Q: What does PBEsol give for triclinic ordered LiAl0.5Ga0.5Te0.5Se1.5 in P1?
A: The theoretical density is 4.003 g/cm^3, the avg. NN distance rNN is 2.466 Å, the unit-cell edge length a is 6.867 Å, the b-axis lattice constant is 6.994 Å, the lattice parameter c is 8.484 Å and the average distance from Te to its 4 nearest neighbors is 2.667 Å.

Task: estimate the r2SCAN+rVV10 result for a substitutional Sb impurity at the S site in triclinic ordered PtS0.25Se1.5Te0.25 in P1 (1/4 substitution).
Answer: substitutional energy 0.3 eV

Task: estimate the HSE06 result for O substituting for N (next to 1 Li, 1 Nb and 4 Sc) in LiSc2NbN4 in Fmm2 (1 in 16).
Answer: substitutional energy -2.5 eV

Q: What does mBEEF give for orthorhombic Ru2Ir2Co in Immm?
A: The D(E) averaged from about 0.4 eV below to about 0.4 eV above EF is 0.925 states/eV per atom, the degree of spin polarisation around EF is -4.66 % and the maximum local spin moment is 1.606 μB.

Task: estimate the SCAN+rVV10 result for orthorhombic Mn2HfWO8 in Cmmm (remark: not the ground state).
Answer: computed width of the largest electronic gap close to EF 0.569 eV and computed energy gap between occupied and unoccupied states 0.569 eV

Q: What does rev-vdW-DF2 give for a substitutional In impurity at the Sn site (site 2 of 2) in monoclinic PbSn2HgTe4 in P2/m (In doping level: 25%)?
A: The D(E) averaged from about 0.4 eV below to about 0.4 eV above EF is 0.406 states/eV per atom.

Task: estimate the AM05 result for Ca2Pt2Ga in P-1.
Answer: D(E) averaged from about 0.4 eV below to about 0.4 eV above EF 0.353 states/eV per atom

Task: estimate the MS-PBEl result for tetragonal ordered In0.5Ga0.5Ag3 in P4/mmm.
Answer: D(E) averaged from about 0.4 eV below to about 0.4 eV above EF 0.301 states/eV per atom

Task: estimate the r2SCAN+D3(BJ) result for TiSe2 in R-3m.
Answer: heat of formation -1.3 eV atom⁻¹

Task: estimate the rev-vdW-DF2 result for a neutral Pd-on-Sn antisite in Pd8InSn2 in Immm (33-atom cell, from the pure elements) (remark: doubtful: it includes the strain energy of another functional's geometry).
Answer: formation enthalpy 1.7 eV

Q: What does r²SCAN give for a neutral Ba vacancy in BaIr in P63/mmc (32-atom cell, Ba-rich)?
A: The formation enthalpy is 3.0 eV.

Q: What does r²SCAN give for the rhombohedral Pd3Sn4(10-11) surface in R-3m (film thickness 11.0 Å)?
A: The work function is 4.5 eV.

Task: estimate the r²SCAN result for monoclinic ordered CrGaSe1.5S1.5 in Cm.
Answer: maximum local spin moment 3.097 μB

Q: What does r²SCAN give for Li5CuO4 in C2/m?
A: The median optical excitation energy is 4.127 eV.

Q: What does r2SCAN+D3(BJ) give for HBiSe2O6 in Cc?
A: The directionally averaged hole effective mass (harmonic mean) is 3.655 m_e.

Task: estimate the HISS result for a (10-10) slab of hexagonal SnAs (tin monoarsenide) in P6_3/mmc (film thickness 3.4 Å).
Answer: D(E) averaged from about 0.2 eV below to about 0.2 eV above EF 0.380 states/eV per atom

Q: What does r²SCAN give for monoclinic Pd4Pt4Si in Cm (remark: doubtful: the cell and its end members may not have kept one structure)?
A: The E_mix (ref. Pd8Si and Pt8Si, both I4/mmm) is -19.13 meV/atom.

Q: What does HSE06 give for the half-Heusler TiRhSb(110) surface in F-43m (film thickness 8.6 Å)?
A: The computed energy band gap is 0.7 eV.

Task: estimate the BLYP result for the trigonal MgAu2AgAl2(10-10) surface in P-3m1 (film thickness 15.5 Å) (remark: doubtful: it includes the strain energy of another functional's geometry).
Answer: E_surf 0.6 J/m^2

Task: estimate the PET-OMAD-S (machine-learned potential) result for cubic CaLaZnIn in F-43m.
Answer: VRH shear modulus G 20.03 GPa, VRH Young's modulus 52.44 GPa, elastic constant C11 58.93 GPa, elastic constant C12 39.24 GPa, elastic constant C44 32.11 GPa and Poisson's ratio (Hill) 0.309

Task: estimate the PET-OMAD-S+D3(BJ) (machine-learned potential) result for tetragonal ordered In0.4Ga0.2Al0.4Sb in I-4m2.
Answer: heat of formation 0.0 eV atom⁻¹

Task: estimate the LDA result for a neutral Ti self-interstitial in trigonal Nb3TiC2Ge2 in P3m1 (32-atom supercell).
Answer: D(E) averaged from about 0.4 eV below to about 0.4 eV above EF 0.454 states/eV per atom

Task: estimate the PBEsol result for the orthorhombic Mg2FeGa3(010) surface in Cmcm (film thickness 8.5 Å).
Answer: E_surf 1.4 J/m^2

Q: What does PBEsol+D3(BJ) give for cubic Ba4As2Se in Fd-3m?
A: The directionally averaged hole effective mass (harmonic mean) is 1.349 m_e.